Calculated properties

Within LDA, GeSTl2 (I-42d, #122) is found to have a volume of 29 Å3/atom.